Simulation summary

* a-SiO2 surface, OH coverage 4.1 nm⁻², etch step (*O)SiF3 + HCl(g) → *OH + SiClF3(g) (HCl breaking the last Si-O back bond; once the site has reacted with 1 HF), site with one Si atom initially bonded to three F (1.56, 1.57, 1.57 Å) and one O (1.59 Å), 1.45 nm² surface cell: transition-state theory on ωB97M-V//r2SCAN+rVV10 with a CCSD(T) cluster correction (remark: r2SCAN+rVV10 missed its lab check on barriers; one patch of a glass that a learned potential made; one site of one small amorphous model; the surface is metastable, as it has a lower form) log10 of the rate of crossing the barrier in s⁻¹ (from the gas at 1 Torr, per free site, 25 °C) -19.4, log10 of the rate of crossing the barrier in s⁻¹ (from the gas at 1 Torr, per free site, 250 °C) -10.2, log10 of the rate of crossing the barrier in s⁻¹ (from the gas at 1 Torr, per free site, 600 °C) -5.3, log10 of the rate constant of crossing the barrier in s⁻¹ (from the adsorbed state, 25 °C) -13.3, log10 of the rate constant of crossing the barrier in s⁻¹ (from the adsorbed state, 250 °C) -2.5
* cubic molybdenum nickel nitride Mo3Ni2N [P4132], structure optimized with r2SCAN: r²SCAN product ρλ of resistivity and mean free path (constant mean free path) 40.7 ×10⁻¹⁶ Ω m²
* gaseous SI2⁺, doublet, cation of: sulfur diiodide: ωB97X-D3(BJ) S-I distance (center to ligand) 2.289 Å, I-S-I angle 108 degrees
* the reaction NH2* → NH* + H* on Ir(111) precovered with 5.8 NH per nm², 1.03 nm² cell: harmonic transition-state theory on r2SCAN+rVV10//rev-vdW-DF2 (remark: the same calculation in rev-vdW-DF2 missed its lab check on clean surfaces' barriers) log10 of the forward rate constant in s⁻¹ (200 °C) 1.4, log10 of the forward rate constant in s⁻¹ (300 °C) 3.5, log10 of the forward rate constant in s⁻¹ (400 °C) 5.0, log10 of the backward rate constant in s⁻¹ (300 °C, per site at unit coverages) 1.7
* freestanding (001)-oriented tetragonal ZrO2 (P42/nmc) thin film with a thickness of 6 cation layers, H2O adsorbed on both surfaces at 3 per 26 Å² each, indexed to lattice parameters 3.6, 3.6 and 5.2 Å: r2SCAN on r2SCAN+rVV10 geometries (remark: not checked against measurements) energy of the crystal that it was cut from relative to the bulk monoclinic (P21/c) phase 79.8 meV per cation
* calcium- and zirconium-codoped wurtzite AlN, with 16.7% and 16.7% of cation sites occupied, respectively, (0001) film, 0% epitaxial strain, one Al32Ca8Zr8N48 SQS supercell: r2SCAN+rVV10 (remark: the same calculation in HSE06 missed its lab check) theoretical band gap (counting any defect levels) 1.91 eV
* elementary step CH3CH(CH3)OH* → CH3CH(CH3)O* + H* on EtCp-covered Ru(0001) (1.9 EtCp nm⁻²), slab area 1.59 × 10⁻¹⁴ cm² per cell: harmonic transition-state theory on RPBE//rev-vdW-DF2 (remark: may be too fast, as any rise to the separated fragments isn't counted; the reactant is unbound in this method, so this means little) log10 of the forward rate constant in s⁻¹ (200 °C) 7.7, log10 of the forward rate constant in s⁻¹ (300 °C) 8.6, log10 of the forward rate constant in s⁻¹ (400 °C) 9.2
* aluminum nitride (AlN), Gd substitutional on Al (Gd_Al), neutral defect, directionally averaged: r2SCAN + T-matrix and Boltzmann transport (remark: this method missed its lab check) lattice thermal conductivity at 300 K (1e17 defects/cm³) 340 W/(m K), lattice thermal conductivity at 300 K (1e18 defects/cm³) 317 W/(m K), lattice thermal conductivity at 300 K (1e19 defects/cm³) 245 W/(m K), lattice thermal conductivity at 300 K (1e20 defects/cm³) 113 W/(m K), lattice thermal conductivity at 300 K (1e21 defects/cm³) 29.7 W/(m K)
* monoclinic IGZO (InGaZnO4) [P2/m], P substitutional on O (P_O), Ga and Zn ordered in rows, charge +2, spin 1/2, on the O site with 2 Ga and 2 Zn at a mean 2.03 Å, about C1 symmetry, nucleus: O with 1 Ga at 1.97 Å and 3 In at 2.18 to 2.38 Å, 2.73 Å from the atom with the most spin: HSE06 (remark: this charge is never the stable one) net p spin on the atom (in its PAW sphere) 0.041 electrons
* gaseous Ga(OAc), name: (acetato)gallium: ωB97M-V//ωB97X-D3(BJ) (remark: more diffuse functions might bind the anion more; the ion is at best metastable) Ga 4p share of the extra electron's orbital in the relaxed anion 98 %, root-mean-square radius of the extra electron's orbital in the relaxed anion 2.7 Å
* amorphous HfO2 surface bearing 6.7 OH groups per nm², reaction O-H* + Hf(MeCp)2Me(OMe) → O-Hf(MeCp)2(OMe)* + CH4 (Hf(MeCp)2Me(OMe) = methoxo(methyl)bis(methylcyclopentadienyl)hafnium) at a full inhibitor layer of butylphosphonic acid (bound by BuPO3H2 + OH* → PC4H10O3* + H2O; 3.3 per nm²), 1.19 nm² surface unit cell, gas-phase pressure of 10 Pa: transition-state theory on ωB97M-V//r2SCAN+rVV10 (remark: not checked against measurements; a spectator ligand has slipped on or left its metal; an unconfirmed saddle; one patch of a glass that a learned potential made; with estimated vibrations) log10 of the rate constant of the reaction from the adsorbed state in s⁻¹ (250 °C) -15.1
* gallium nitride (GaN), Si–vacancy complex (Si_Ga–v_N), total spin moment of 1 μB in the +3 charge state and 0 μB in the +2 charge state, with a metastable structure in the +2 charge state: r²SCAN (remark: one charge is never the lowest (negative U); the pair isn't bound at some charges; one charge would lose its carrier to a band; this method missed its lab check) transition level above valence band (+3/+2) -0.12 eV, transition level below conduction band (+3/+2) 2.49 eV
* amorphous In-Ga-Zn oxide (In:Ga:Zn = 1:1:2), O atom (bonded to 1 Ga and 3 Zn; 2.82 Å from the defect) at an O vacancy holding one H (charge +1; as H on metal; the missing O was bonded to 2 Ga and 1 Zn; nearest metals Ga at 1.7 Å, Ga at 1.9 Å, Zn at 2.0 Å, In at 3.2 Å and Zn at 3.4 Å): HSE06 on r2SCAN geometries (remark: such values missed their lab check; a learned potential made the glass) quadrupole coupling C_Q of ¹⁷O 2.53 MHz
* hexagonal intermetallic Au2InGa2 [P63/mmc]: r2SCAN + Boltzmann transport (remark: this method missed its lab check) phonon-limited resistivity at 295 K (along a) 9.45 μΩ cm, phonon-limited resistivity at 295 K (along c) 21.7 μΩ cm, phonon-limited resistivity at 295 K (averaged over directions) 11.6 μΩ cm
* the reaction cyclo[CH(CH3)CH2CH2CH2CH2CH2]* → cyclo[C(CH3)CH2CH2CH2CH2CH2]* + H* on Mo(110): r2SCAN+rVV10//rev-vdW-DF2 (remark: the same calculation in rev-vdW-DF2 missed its lab check) activation barrier from the adsorbed reactant 0.94 eV, energy of the transition state relative to the gas-phase reactant 0.06 eV
* anatase TiO2:Lu (2 Lu replacing Ti, 1 O vacancy, 16-formula-unit cell), relaxed to zero stress, lowest-energy configuration sampled, SG P1, axes as in ideal anatase, a ≤ b: r2SCAN+rVV10 (remark: not checked against measurements; functionals disagree on whether it's polar; includes local shifts around the defects) mean polar displacement of Ti along a 0.003 Å, mean polar displacement of Ti along b 0.010 Å, mean polar displacement of Ti along c 0.005 Å
* Lu-doped rocksalt AlN with 50% of the cation sites substituted, zero stress, one Al24Lu24N48 special quasirandom structure (SQS): r²SCAN (remark: the same calculation in HSE06 missed its lab check) theoretical band gap (counting any defect levels) 1.49 eV
* fluorinated α-Al2O3(0001) with 10.2×10¹⁴ F/cm², reaction Al(Me2amd)2* + F* → Al vacancy + AlF(Me2amd)2(g) (Me2amd = N,N'-dimethylacetamidinate) at a top Al atom (originally bonded to 3 F and 3 O), 1.37 nm² supercell with the surface rebuilt: r2SCAN+rVV10 (remark: not checked against measurements; the starting site has a lower form; the surface has many rebuilt forms, and lower ones may exist) desorption energy of the etch product 6.37 eV
* amorphous In-Ga-Zn oxide (In:Ga:Zn = 3:1:1), O atom (bonded to 3 In and 1 Ga; 3.68 Å from the defect) at interstitial H (charge -1; as H on metal; nearest metals In at 1.8 Å, Ga at 1.8 Å, In at 3.1 Å, Ga at 3.1 Å and In at 3.4 Å): r²SCAN (remark: not checked against measurements; a learned potential made the glass; usually not the lowest form at this charge; without the cell's charged background, about 0.2 eV higher per unit of positive charge; with the core hole its sign may differ) initial-state O 1s binding-energy shift (relative to its element's mean in the defect-free film) -0.03 eV, initial-state O 1s binding-energy shift (relative to the same atom without the defect) -0.21 eV
* F-terminated Si(100)-(2×1) (one F per dimer atom), etch step (*Si)2(*SiF)SiF + H2O(g) → (*Si)2SiF(OH) + *SiHF (H2O breaking the Si-Si dimer bond), simulation box with 1.18 nm² in-plane area: rev-vdW-DF2//r2SCAN+rVV10 (remark: r2SCAN+rVV10 missed its lab check on barriers) activation barrier (from the adsorbed state) 1.05 eV, transition-state energy (relative to the separated reactants) 0.60 eV, reverse barrier 1.76 eV
* isolated neutral Y–W atom pair, lowest electronic state found, classical scattering, repulsive part of the potential, vs. center-of-mass energy: scalar-relativistic ωB97M-V (remark: not checked against measurements) momentum-transfer cross section (at 100 eV) 4.90 Å², momentum-transfer cross section (at 300 eV) 3.23 Å², momentum-transfer cross section (at 1000 eV) 1.87 Å², momentum-transfer cross section (at 3000 eV) 1.03 Å²
* reactant-side complex (WCl5 + Si(CH3)(OSiH3)3 → W(CH3)Cl4 + SiCl(OSiH3)3, gas phase), doublet; second reactant: a molecular model of a methyl; surface modeled: a low-k organosilicate: r2SCAN-D4//ωB97X-D3(BJ) (remark: not checked against measurements; strong spin-orbit coupling is left out) enthalpy at 298 K relative to the separated reactants -40.7 kJ/mol
* β-Si3N4(0001) with 6.0 Si-H and 6.0 NH per nm², band of the bend of NH bonded to two Si (mixed with the antisymmetric Si-N stretch of NH bonded to two Si; 9 modes per cell), 1.5 nm² cell: r2SCAN+rVV10 (remark: such values missed their lab check in r2SCAN+rVV10) harmonic wavenumber of the band's lowest mode 1153 cm-1, harmonic wavenumber of the band's highest mode 1180 cm-1, harmonic wavenumber (as seen by a field normal to the surface) 1180 cm-1, harmonic wavenumber (as seen by a field parallel to the surface) 1156 cm-1
* gas-phase electron-impact dissociative ionization CHF2O + e⁻ → F⁺ + HCOF + 2e⁻, parent molecule: difluoromethoxy radical: PBE0-D3(BJ)//ωB97X-D3(BJ) (remark: not checked against measurements) thermochemical threshold energy at 0 K 18.68 eV